Ca4FeO5 in I4/m by TASK => maximum spin magnetic moment on a single atom 3.732 μ_B